compound; case; theory; largest screened d-shell local moment in the paramagnetic phase [μB]; largest unscreened (instantaneous) d-shell local moment [μB]
Cu3Au-type Ni₃Sn; Re at the Sn position, site fraction 1/8; PBEsol+DMFT; 0.074; 1.005